Calculated properties

## CaYCu<sub>10</sub> (Pmmm)
r2SCAN results
NN Cu–Cu separation: 2.47 Å
minimum Y–Cu interatomic distance: 2.90 Å
minimum Ca–Cu interatomic distance: 2.91 Å

## AlUTiO<sub>6</sub> (P-31c)
r2SCAN+U results
minimum Al–O interatomic distance: 1.90 Å
minimum Ti–O interatomic distance: 1.96 Å
minimum U–O interatomic distance: 2.18 Å

## Sr<sub>3</sub>ZnGe<sub>2</sub> (Pnma)
r2SCAN results
minimum Zn–Ge interatomic distance: 2.61 Å
minimum Sr–Ge interatomic distance: 3.15 Å

## NaLi2AsBr6 (R3)
r2SCAN+rVV10 results
minimum As–Br interatomic distance: 2.61 Å
minimum Li–Br interatomic distance: 2.63 Å
minimum Na–Br interatomic distance: 2.86 Å

## Rb<sub>2</sub>OsF<sub>8</sub> (Imm2)
r2SCAN results
minimum Os–F interatomic distance: 1.92 Å
minimum Rb–F interatomic distance: 2.71 Å

## NaTlSO<sub>4</sub> (P31c)
r2SCAN results
minimum S–O interatomic distance: 1.48 Å
minimum Na–O interatomic distance: 2.20 Å
minimum Tl–O interatomic distance: 2.81 Å

## La<sub>2</sub>RhAu<sub>3</sub>Ge<sub>4</sub> (P-4m2)
r2SCAN results
minimum Au–Ge interatomic distance: 2.54 Å
minimum Rh–Ge interatomic distance: 2.56 Å
minimum La–Ge interatomic distance: 3.37 Å

## Ta4WRu3 (I4/mmm)
r2SCAN results
minimum Ta–Ru interatomic distance: 2.72 Å
minimum Ta–W interatomic distance: 2.74 Å

## Ca<sub>7</sub>Cu<sub>17</sub>O<sub>24</sub> (Pmm2)
r2SCAN+U results
minimum Cu–O interatomic distance: 1.88 Å
minimum Ca–O interatomic distance: 2.20 Å

## Ca4Pd4Si3 (C2/c)
r2SCAN results
minimum Pd–Si interatomic distance: 2.45 Å
minimum Ca–Pd interatomic distance: 2.93 Å

## Rb2Co2PdS4 (C2/m)
r2SCAN results
minimum Co–S interatomic distance: 2.21 Å
minimum Pd–S interatomic distance: 2.36 Å
minimum Rb–S interatomic distance: 3.40 Å

## Cs<sub>2</sub>IrS<sub>2</sub> (Immm)
r2SCAN+rVV10 results
minimum Ir–S interatomic distance: 2.35 Å
minimum Cs–S interatomic distance: 3.49 Å

## ZrNi2Pd (P4/mmm)
r2SCAN results
minimum Ni–Pd interatomic distance: 2.69 Å
minimum Zr–Ni interatomic distance: 2.69 Å

## SrPdTe (I4<sub>1</sub>md)
r2SCAN+rVV10 results
minimum Pd–Te interatomic distance: 2.64 Å
minimum Sr–Pd interatomic distance: 3.39 Å

## Tl<sub>2</sub>BeSiTe<sub>4</sub> (I-42m)
r2SCAN+rVV10 results
minimum Be–Te interatomic distance: 2.50 Å
minimum Si–Te interatomic distance: 2.53 Å
NN Tl–Tl separation: 3.28 Å

## Sr<sub>2</sub>Ir<sub>3</sub>Zn<sub>2</sub> (C2/m)
r2SCAN results
NN Ir–Ir separation: 2.44 Å
minimum Ir–Zn interatomic distance: 2.66 Å
minimum Sr–Ir interatomic distance: 3.09 Å

## Rh<sub>3</sub>Zn<sub>2</sub>Sb (P-3m1)
r2SCAN results
minimum Rh–Zn interatomic distance: 2.57 Å
minimum Rh–Sb interatomic distance: 2.65 Å

## ZnInBrCl<sub>2</sub> (P2<sub>1</sub>/m)
r2SCAN+rVV10 results
minimum Zn–Cl interatomic distance: 2.21 Å
minimum Zn–Br interatomic distance: 2.37 Å
minimum In–Br interatomic distance: 3.04 Å

## TlCuPdF<sub>5</sub> (Imma)
r2SCAN+U results
minimum Cu–F interatomic distance: 1.91 Å
minimum Pd–F interatomic distance: 1.97 Å
minimum Tl–F interatomic distance: 2.77 Å

## SrTmInBr<sub>6</sub> (P-31c)
r2SCAN+rVV10 results
minimum Tm–Br interatomic distance: 2.76 Å
minimum Sr–Br interatomic distance: 3.03 Å
minimum In–Br interatomic distance: 3.25 Å

## Rb2PdAuO4 (Amm2)
r2SCAN results
minimum Pd–O interatomic distance: 1.98 Å
minimum Au–O interatomic distance: 1.99 Å
minimum Rb–O interatomic distance: 2.82 Å

## tetragonal Pd-Al-Bi compound Pd2AlBi (P4/mmm, tetragonal)
r2SCAN results
minimum Pd–Al interatomic distance: 2.63 Å
NN Bi–Bi separation: 3.15 Å

## La8Ir3Au3N (R-3m)
r2SCAN results
minimum La–N interatomic distance: 2.68 Å
minimum La–Ir interatomic distance: 2.89 Å
minimum La–Au interatomic distance: 3.12 Å

## BaYCuSe<sub>3</sub> (P2<sub>1</sub>/m)
r2SCAN+rVV10 results
minimum Cu–Se interatomic distance: 2.48 Å
minimum Y–Se interatomic distance: 2.80 Å
minimum Ba–Se interatomic distance: 3.25 Å

## La<sub>3</sub>Ni<sub>4</sub>Ga<sub>2</sub> (C2/m)
r2SCAN results
minimum Ni–Ga interatomic distance: 2.43 Å
minimum La–Ni interatomic distance: 2.84 Å

## V<sub>7</sub>Ru (I4/mmm)
r2SCAN results
NN V–V separation: 2.54 Å
minimum V–Ru interatomic distance: 2.58 Å

## Fe<sub>3</sub>Ni<sub>6</sub>Zn (P2<sub>1</sub>/m)
r2SCAN results
NN Ni–Ni separation: 2.42 Å
minimum Fe–Ni interatomic distance: 2.46 Å
minimum Ni–Zn interatomic distance: 2.48 Å

## V<sub>2</sub>Ir<sub>5</sub>Pt (Amm2)
r2SCAN results
minimum V–Ir interatomic distance: 2.66 Å
NN Ir–Ir separation: 2.68 Å
minimum Ir–Pt interatomic distance: 2.69 Å

## NaMgF3 (Cmcm)
r2SCAN results
minimum Mg–F interatomic distance: 1.97 Å
minimum Na–F interatomic distance: 2.27 Å

## LaRu<sub>4</sub>Bi<sub>12</sub> (Im-3)
r2SCAN+rVV10 results
minimum Ru–Bi interatomic distance: 2.70 Å
minimum La–Bi interatomic distance: 3.60 Å

## Li<sub>8</sub>N<sub>2</sub>Po (I4<sub>1</sub>md)
r2SCAN results
minimum Li–N interatomic distance: 2.00 Å
minimum Li–Po interatomic distance: 2.81 Å

## TiVC<sub>2</sub> (P6<sub>3</sub>/mmc)
r2SCAN results
minimum V–C interatomic distance: 2.10 Å
minimum Ti–C interatomic distance: 2.14 Å